Compound & Space group & Case & Method & Coefficient of linear thermal expansion (CLTE) at 300 K from MD simulations using a DFT-corrected machine-learning potential [ppm/°C] \\
\hline
Co$_{3}$(AsO$_{4}$)$_{2}$ (cobalt arsenate) & P2$_{1}$/c, no. 14 & temperature: 1200 & PET-OMat corrected by r²SCAN+U, by classical dynamics at 300 K & 12.0 \\